First-principles data

r2SCAN predicts that H6IrLa in R-3m has a lowest optical phonon at the zone centre (negative if imaginary) of 69.16 cm⁻¹, a mean electronic relative permittivity of 6.154, a long-wavelength refractive index (mean over directions) of 2.481 and a birefringence (extraordinary less ordinary index) of 0.030.
PBEsol predicts that CaCu2GaSi in I4mm has a lowest optical phonon at the zone centre (negative if imaginary) of 69.16 cm⁻¹, a resistivity from phonons at 300 K (in the basal plane) of 17.23 μΩ cm, a resistivity from phonons at 300 K (along c) of 11.02 μΩ cm, an electron-phonon coupling constant λ of 0.465 and an electrons' mean free path at 300 K of 7.617 nm.